Calculated properties

When Hacac adsorbed on Al-terminated RuAl(100) (Hacac: acetylacetone (enol)) is calculated with r²SCAN+rVV10//rev-vdW-DF2 (remark: the same calculation in rev-vdW-DF2 missed its lab check; some starts fell apart, so it may be short-lived), the E_ads (negative if bound) is -2.64 eV and the formation energy relative to CH4(g), H2O(g) and H2(g) is 3.38 eV.
When the reaction Ru(EtCp)2 → C14H17Ru* + H* (by C-H scission; Ru(EtCp)2 = bis(ethylcyclopentadienyl)ruthenium) at a full inhibitor layer of benzotriazole (bound by benzotriazole → C6H5N3*; 1.9 per nm²), less one molecule per cell, on clean ruthenium (0001) surface (1.57 nm² surface unit cell, gas-phase pressure of 10 Pa) is calculated with transition-state theory on r²SCAN+rVV10 (remark: not checked against measurements; with estimated vibrations), the log10(net TOF / s⁻¹) at 150 °C, without competing reactions is 4.2, the log10(net TOF / s⁻¹) at 250 °C, without competing reactions is 4.1 and the log10(net TOF / s⁻¹) at 350 °C, without competing reactions is 4.1.
When the band of the rock of CH3 bonded to C (mixed with the C-C stretch of CH3 bonded to C; the 3rd highest in wavenumber of 4 such; 6 modes per cell) at the reacting site after the step O-H* + Mo(NtBu)2(NMe2)2 → O-Mo(NtBu)2(NMe2)* + HNMe2 on low-cristobalite SiO2(101) (single-silanol coverage: 4.9 nm⁻²) (A_cell = 1.6 nm²) is calculated with r²SCAN+rVV10 (remark: such values missed their lab check in r2SCAN+rVV10; the product may have lower forms), the mean harmonic wavenumber weighted by IR intensity is 931 cm^-1 and the harmonic vibrational frequency upon H-to-D isotopic substitution is 738 cm^-1.
We ran PBEsol + transition-state theory with r²SCAN vibrations on HfSi (Pnma) (0.2 at.% Hf-rich) (remark: the same calculation in r2SCAN missed its lab check on diffusion in compounds; a lower path may exist) and found that its activation energy for net-transport (non-tracer) diffusion of whole formula units along the b axis at 300 °C is 1.89 eV, its base-10 logarithm of the formula-unit diffusion coefficient for net, non-tracer transport along [010], in cm²/s, at 100 °C is -30.6, its base-10 logarithm of the formula-unit diffusion coefficient for net, non-tracer transport along [010], in cm²/s, at 300 °C is -21.7 and its base-10 logarithm of the formula-unit diffusion coefficient for net, non-tracer transport along [010], in cm²/s, at 400 °C is -19.2.
We ran ωB97M-V//ωB97X-D3(BJ) on the gas-phase dissociation Zn(OSiMe3)2 → Zn(OSiMe3) + OSiMe3 (remark: not checked against measurements) and found that its bond dissociation energy (BDE) at 0 K is 4.42 eV.
When AlHCl2 adsorbed on W(110) is calculated with detailed balance with unit sticking on rev-vdW-DF2 (remark: this method missed its lab check on binding energies), the lg(k_des/s⁻¹) at T = 200 °C is -14.0, the lg(k_des/s⁻¹) at T = 300 °C is -8.7 and the lg(k_des/s⁻¹) at T = 400 °C is -5.0.
We ran r²SCAN+rVV10 on the etch step (*Si)2(*SiH)CF + HF(g) → (*Si)(*SiH)CHF + *SiF (HF breaking the C-Si back bond; C in place of the reacting Si atom) on Si(100)-(2×1), with one H on each dimer atom (1.18 nm² cell) (remark: this method missed its lab check on barriers) and found that its barrier height ΔE‡ above the adsorbed pre-reaction complex is 1.72 eV, its barrier height relative to the separated reactants is 1.30 eV and its reverse activation energy is 2.27 eV.
We ran harmonic transition-state theory on r²SCAN+rVV10//rev-vdW-DF2 on the Langmuir–Hinshelwood step MoF6* + SiH3* → MoF5* + SiH3F* on Mo(110) (remark: the same calculation in rev-vdW-DF2 missed its lab check on barriers; only an estimate, as no saddle converged) and found that its log10(k_rev/s⁻¹) at 300 °C, per site at unit coverages is -14.9.
We ran HSE06-D3(BJ)//r²SCAN+rVV10 on the reaction N-HfCl3* + NH3 + NH3 → N-HfCl2(NH2)* + NH3·HCl (co-reactant's ligand exchange; following N-H* + HfCl4 → N-HfCl3* + HCl; the grafted Hf is bonded to one N and three NH2 of the surface) on β-Si3N4(0001) surface with 6.0 NH2/nm² and 6.0 NH/nm² (lateral cell area of 1.50 nm²) (remark: not checked against measurements) and found that its co-adsorption energy of both molecules before reaction, negative if bound is -0.96 eV and its product-complex energy relative to the separated reactants (products adsorbed, not yet desorbed) is -0.42 eV.
When gaseous WH4 (name: tungsten tetrahydride) is calculated with PBE0-D3(BJ)//ωB97X-D3(BJ) (remark: not checked against measurements), the vertical ionisation energy (VIE) is 8.95 eV, the AIE is 8.94 eV, the EA_v is 0.58 eV, the adiabatic EA is 0.96 eV and the E(neutral) − E(anion) at the anion's equilibrium geometry is 1.38 eV.
We ran ωB97M-V//ωB97X-D3(BJ) on dissociative electron attachment to gas-phase HfF2Cl2 yielding F⁻ and HfFCl2 (remark: not checked against measurements) and found that its thermochemical threshold E_th(0 K) is 3.55 eV.
We ran HSE06 on V_Ge in free-standing monolayer GeS (puckered) (remark: the defect holds the carrier little better than the perfect sheet does; an unsure charge correction; such values missed their lab check) and found that its ε(+2/+1) − E_v is -0.61 eV, its E_c − ε(+2/+1) is 3.07 eV and its vacuum-aligned ε(+2/+1) is -6.20 eV.
When cyclo[CH2CH2CH2CH2CHCH] adsorbate on the Si-terminated (112) facet of tetragonal MoSi2 is calculated with r²SCAN+rVV10//rev-vdW-DF2 (remark: the same calculation in rev-vdW-DF2 missed its lab check), the E_ads (negative if bound) is -1.46 eV and the formation energy w.r.t. CH4(g) + H2(g) is 4.46 eV.
When RhF* dissociation to Rh* and F* on Rh(111) at a preadsorbed Si coverage of 15.9 nm⁻² (lateral cell area: 1.01 nm²) is calculated with harmonic transition-state theory on optB88-vdW//rev-vdW-DF2 (remark: the same calculation in rev-vdW-DF2 missed its lab check on clean surfaces' barriers), the log10(k_f/s⁻¹) at 200 °C is 10.4, the log10(k_f/s⁻¹) at 300 °C is 10.7, the log10(k_f/s⁻¹) at 400 °C is 10.9 and the log10(k_rev/s⁻¹) at 300 °C, per site at unit coverages is 5.5.
We ran r²SCAN on an O atom (bonded to 2 In, 1 Ga and 1 Zn; 3.72 Å from the defect) at interstitial H (charge -1; as a hydroxyl; nearest metals Zn at 2.4 Å, In at 2.6 Å, Zn at 2.6 Å, In at 2.7 Å and Zn at 2.9 Å) in amorphous In-Ga-Zn oxide (In:Ga:Zn = 5:1:3) (remark: not checked against measurements; a learned potential made the glass; it may ionize in a larger cell; metals trap two of the electrons, and in HSE06 such forms are almost never as stable as charge +1; includes a lasting rearrangement of the glass; without the cell's charged background, about 0.2 eV higher per unit of positive charge; with the core hole its sign may differ) and found that its initial-state O 1s core-level shift (CLS) from the mean O binding energy in the defect-free film is 0.26 eV and its O 1s BE shift (initial state only, same atom, defective minus pristine) is 0.30 eV.
We ran r²SCAN+rVV10//rev-vdW-DF2 on the reaction Ir(CH2CHCH2)* → Ir(CH2CHCH)* + H* on Ir(211) (remark: this method puts whole depositions too far uphill) and found that its energy of reaction with all species adsorbed separately is -0.41 eV.
When the gas-phase reaction ZnH(OEt) → Zn(OEt) + H is calculated with CCSD(T)//PBE0-D3(BJ), the bond-breaking enthalpy at 298 K is 347.2 kJ/mol.
We ran r²SCAN on H_i migration in wurtzite AlN (P6_3mc) (path: the lowest for long-range travel along one line, charge -1) (remark: not checked against measurements) and found that its migration energy barrier is 1.88 eV, its migration volume (positive if pressure raises the barrier) is 0.2 Å^3, its ∂E_m/∂ε_biax in the (001) plane, tensile strain positive is -201 meV/% and its strain sensitivity of the diffusion (migration) barrier, ∂E_m/∂ε, uniaxial stress along [100], tension positive is -72 meV/%.
We ran HSE06 on Au on Ga's site in InGaZnO4 (P2/m) (Ga and Zn ordered in rows, charge +1, spin 1/2, about Cs symmetry, nucleus: Zn with 4 O at 1.95 to 2.00 Å, 2.0 Å from the atom with the most spin, mean of 2 alike) (remark: the isotropic part lacks core polarization) and found that its a_iso(⁶⁷Zn) is -11.1 MHz and its b(⁶⁷Zn) (hyperfine convention A∥ = a + 2b) is 1.92 MHz.
When the reaction MoO2Cl* → MoO2* + Cl* (further dissociation; following MoO2Cl2 → MoO2Cl* + Cl*; the grafted Mo is bonded to four Co of the surface) on pristine Co(0001) surface (lateral cell area of 0.84 nm²) is calculated with RPBE//r²SCAN+rVV10 (remark: not checked against measurements), the reaction energy ΔE is 0.76 eV.
When the transition state of the gas-phase protolysis CoCp(CO)2 + CH3OH → Co(CH3O)(CO)2 + CpH (singlet reaction channel) is calculated with ωB97X-D3(BJ), the absolute frequency of the imaginary mode is 761 cm^-1 and the net charge of the first reactant fragment from Hirshfeld population analysis is 0.08 e.
We ran r²SCAN+rVV10 on CF3CH2OH on hydroxylated α-Al2O3(0001) with 15.3 bridging OH per nm² (molecular adsorption, coverage 0.73 nm⁻²) (remark: not checked against measurements) and found that its adsorption energy E_ads (negative = exothermic) is -0.90 eV.
When a vacancy of Hf next to interstitial H in HfSiO4 (I41/amd) (charge -3, atom: O with 1 Si at 1.59 Å and 1 Hf at 2.06 Å, 2.2 Å from the defect) is calculated with HSE06 ΔSCF on r²SCAN geometries (remark: such values missed their lab check), the O 1s binding energy shift with respect to the pristine bulk is -2.19 eV.
We ran r²SCAN on a vacancy of Hf next to interstitial H in monoclinic HfO2 (P21/c) (charge -1) (remark: such values missed their lab check) and found that its initial-state O 1s core-level binding energy shift relative to the pristine crystal for an atom 3.0 Å from the defect center is -0.90 eV, its O 1s binding energy shift from the defect-free crystal in the initial-state approximation, for one atom 3.3 Å from the defect centre (lower value of 2 site types at this distance) is -0.19 eV, its initial-state O 1s core-level shift (CLS, binding-energy scale) from pristine bulk for one atom in the shell 3.3 Å from the defect center, higher in value of the shell's 2 site classes is -0.05 eV and its initial-state O 1s core-level binding energy shift relative to the pristine crystal for an atom 3.4 Å from the defect center is -0.21 eV.